{"compound": "copper tin phosphide Cu₂SnP₂", "space_group": "I4̄2d, no. 122", "method": "PET-OMAD-S (machine-learned potential)", "lowest zone-center optical phonon frequency (negative if imaginary) [cm-1]": -87.71}